Calculated properties

HSE06+rVV10 on r2SCAN+rVV10 geometries gives Sn adatom on a free-standing 1T-PtSe2 monolayer with a nearest-neighbour Se divacancy across the layer, one vacancy in the top and one in the bottom face (remark: not checked against measurements; leaving the opening costs more) an out-of-plane migration barrier through the layer from the landing site of 1.25 eV.

HSE06+rVV10 on r2SCAN+rVV10 geometries gives single Mn atom on freestanding graphene containing a C monovacancy at 2% biaxial tension (remark: not checked against measurements) an out-of-plane migration barrier through the layer from the landing site of 2.12 eV.

HSE06+rVV10 on r2SCAN+rVV10 geometries gives one Ga atom on free-standing monolayer 1H-MoS2 with a vacancy of one Mo and three of its S neighbours (cut from the upper face) (remark: not checked against measurements; a trap on the path costs more to leave; from below, a trap on the path costs more to leave; leaving the opening costs more) an activation energy for passing through the sheet from above, starting from the landing site of 0.18 eV and an activation energy for passing through the sheet from below, starting from the landing site of 0.11 eV.

HSE06+rVV10 on r2SCAN+rVV10 geometries gives one indium atom on an unsupported, defect-free monolayer of 1T-PtSe2 (remark: not checked against measurements; a trap on the path costs more to leave) an out-of-plane migration barrier through the layer from the landing site of 1.83 eV.